Computed values

Formula & System & Method & Remark & Segregation energy relative to the most stable site in bulk Ir (negative = favourable) [eV] \\
\hline
Cl diffusion along the Σ5 (210)[001] symmetric tilt grain boundary in fcc Ir & - & GGA-PBEsol & the same calculation in r2SCAN missed its lab check & -1.85 \\
Ag diffusion along the Ir(111)/Ti-terminated TiN(111) coincidence interface & domain-matched at 16:13 surface unit cells, 13.9° twist, TiN carrying strains of 0.8% and 0.8% & GGA-PBEsol & the same calculation in r2SCAN missed its lab check; an idealized interface; metastable, as the host can rebuild around the defect & -0.36 \\